Calculated properties

Crystal	Space group	Functional	Remark	Mixing energy relative to Ti₂N₂O and Ti₂N₂S in the Cmc21 structure [meV/atom]
Ti₄N₄SO	Cm, No. 8	r²SCAN	doubtful: the cell and its end members may not have kept one structure	1.194